Computed values

r2SCAN molecular dynamics run on (111) surface of aluminum, initially bare, with 14.5 oxygen atoms added per square nanometer, recoil ejection of Al from the surface, Al launched straight out along the surface normal, E_recoil = 10.19 eV, 9×Al-Al + 3×Al-O bonds, 0.72 Å under the highest atom, A = 0.83 nm², T = 0 K, one run finished: E_kin,⊥ of the Al atom at 6.4 fs = 9.43 eV, E_kin,⊥ of the Al atom at 13.06 fs = 9.04 eV, E_kin,⊥ of the Al atom at 18.69 fs = 8.61 eV, E_kin,⊥ of the Al atom at 25.83 fs = 6.97 eV, E_kin,⊥ of the Al atom at 32.57 fs = 5.23 eV, E_kin,⊥ of the Al atom at 42.06 fs = 3.72 eV